Calculated properties

Q: What does DFT (r2SCAN) give for Zn3Hg3SeTe5 (Pmm2) (remark: without LO-TO splitting)?
A: The top optical phonon is 188 cm⁻¹.

Q: What does vdW-DF-cx give for cubic CaAlF6 (Fm-3m) (remark: without LO-TO splitting)?
A: The top optical phonon is 586 cm⁻¹.

Q: What does HSE12s give for wolframite-type ScTaO4 (P2/c) (+1.5% biaxial strain in the (010) plane, other dimensions held) (remark: without LO-TO splitting)?
A: The top optical phonon is 832 cm⁻¹.

Q: What does DFT (r2SCAN) give for tetragonal BaCaAg2Te2F2 (P4mm) (at 2 GPa) (remark: without LO-TO splitting)?
A: The top optical phonon is 271 cm⁻¹.

Q: What does hybrid DFT (HSE06) give for rhombohedral Nb2V3Al (R-3m) (-2.4% biaxial strain in the (11-20) plane) (remark: without LO-TO splitting)?
A: The top optical phonon is 486 cm⁻¹.

Task: estimate the PBEsol+D3 result for ZnSnSb2 (I-42d) (+1.5% biaxial strain in the (110) plane) (remark: without LO-TO splitting).
Answer: top optical phonon 218 cm⁻¹

Q: What does DFT (r2SCAN) give for Ru4Al3In9 (P1) (remark: without LO-TO splitting)?
A: The top optical phonon is 350 cm⁻¹.

Task: estimate the hybrid DFT (HSE06) result for monoclinic Al4N3P (Cm) (remark: without LO-TO splitting).
Answer: top optical phonon 666 cm⁻¹

Q: What does PET-MAD-S 1.6 (machine-learned potential) give for tetragonal RhPd2In3 (P4/mmm) (remark: without LO-TO splitting)?
A: The top optical phonon is 166 cm⁻¹.

Q: What does DFT (PBEsol) give for Zr2VAl3 (R-3m) (+2.4% uniaxial strain along [0001], other dimensions held) (remark: without LO-TO splitting)?
A: The top optical phonon is 460 cm⁻¹.

Task: estimate the PBE0 result for tetragonal Ba2HgTe2F2 (P-4m2) (remark: without LO-TO splitting).
Answer: top optical phonon 243 cm⁻¹

Q: What does MACE-MPA-0+D3(BJ) (machine-learned potential) give for Ba2CdSeO6 (Fm-3m) (remark: without LO-TO splitting)?
A: The top optical phonon is 632 cm⁻¹.

Q: What does hybrid DFT (HSE06) give for trigonal ordered Sn0.25Si0.75 (P-3m1) (on the lattice of GeSi3) (remark: without LO-TO splitting)?
A: The top optical phonon is 551 cm⁻¹.

Q: What does SevenNet-0 (machine-learned potential) give for MgLaNi2Bi2 (P-3m1) (remark: doubtful: it relaxed to a cell whose proportions differ from the given one's by over 8%; without LO-TO splitting)?
A: The top optical phonon is 262 cm⁻¹.

Task: estimate the PET-OMAD-S (machine-learned potential) result for AuIn2 (Fm-3m) (remark: without LO-TO splitting).
Answer: top optical phonon 117 cm⁻¹

Task: estimate the r²SCAN+D3(BJ) result for HfZrS3Te (P3m1) (+0.75% biaxial strain in the (0001) plane) (remark: without LO-TO splitting).
Answer: top optical phonon 327 cm⁻¹

Q: What does DFT (r2SCAN) give for orthorhombic Li4ZnCuAl2 (Cmmm) (remark: without LO-TO splitting)?
A: The top optical phonon is 445 cm⁻¹.

Q: What does MACE-MPA-0 (machine-learned potential) give for tetragonal RuCu3Al4 (P4/mmm) (remark: without LO-TO splitting)?
A: The top optical phonon is 347 cm⁻¹.

Q: What does r²SCAN+D3(BJ) give for CaClI (C2/m) (-3% uniaxial strain along [001]) (remark: without LO-TO splitting)?
A: The top optical phonon is 250 cm⁻¹.

Task: estimate the DFT (PBEsol) result for monoclinic Li3TaO4 (C2/m) (+1% biaxial strain in the (001) plane) (remark: without LO-TO splitting).
Answer: top optical phonon 744 cm⁻¹

Q: What does PET-OMat-S (machine-learned potential) give for tetragonal ZrTiSi (I4/mmm) (+1.2% biaxial strain in the (001) plane) (remark: without LO-TO splitting)?
A: The top optical phonon is 326 cm⁻¹.

Task: estimate the hybrid DFT (HSE06) result for monoclinic YIn2AlN4 (Pm) (remark: without LO-TO splitting).
Answer: top optical phonon 696 cm⁻¹

Task: estimate the MEAM (force field) result for L12-ordered CoPt3 (-3% biaxial strain in the (001) plane) (remark: without LO-TO splitting).
Answer: top optical phonon 226 cm⁻¹

Task: estimate the hybrid DFT (HSE06) result for TaMoGe2Si2 (Amm2) (remark: without LO-TO splitting).
Answer: top optical phonon 347 cm⁻¹

Task: estimate the rVV10 result for γ-GaSe (R3m) (+1.6% uniaxial strain along [11-20], other dimensions held) (remark: without LO-TO splitting).
Answer: top optical phonon 283 cm⁻¹
When unstrained GaSe (γ, R3m) is measured, the highest zone-centre phonon is 307.4 cm⁻¹ (single crystal, 298 K, A1 mode, Raman scattering).

Task: estimate the DFT (r2SCAN) result for tetragonal AgLiCdSiS4 (I-4) (remark: without LO-TO splitting).
Answer: top optical phonon 515 cm⁻¹

Task: estimate the DFT (PBEsol) result for hexagonal PtZn2Al (P6_3/mmc) (remark: without LO-TO splitting).
Answer: top optical phonon 365 cm⁻¹

Task: estimate the DFT (PBEsol) result for monoclinic InGa6As4Sb3 (Cm) (remark: without LO-TO splitting).
Answer: top optical phonon 253 cm⁻¹

Q: What does PET-OMat-S (machine-learned potential) give for Ti2RuSi2 (Immm) (-0.8% biaxial strain in the (001) plane) (remark: without LO-TO splitting)?
A: The top optical phonon is 513 cm⁻¹.

Task: estimate the DFT (r2SCAN) result for Ge7STe6 (R-3m) (remark: without LO-TO splitting).
Answer: top optical phonon 201 cm⁻¹

Q: What does hybrid DFT (HSE06) give for D03 Fe3Al (+2% biaxial strain in the (001) plane, other dimensions held) (remark: doubtful: the run may have ended in a false, metastable or unconverged electronic or spin state; without LO-TO splitting)?
A: The top optical phonon is 305 cm⁻¹.

Task: estimate the hybrid DFT (HSE06) result for chalcopyrite CuAlTe2 (remark: without LO-TO splitting).
Answer: top optical phonon 325 cm⁻¹